Computed values

Calculations on Ba2RhH5 in Pmn21 with r²SCAN yield an atomic volume of 16 A^3/atom.